At the GGA-PBE level, Si₄Ge₃C [Pm, No. 6] shows a D_calc of 3.787 g/cm^3, an average nearest-neighbor distance of 2.204 angstrom, an a-axis length of 6.484 angstrom, a lattice constant b of 3.735 angstrom, a c-axis length of 6.565 angstrom and a ∠(a, c) of the conventional cell of 109.3 deg.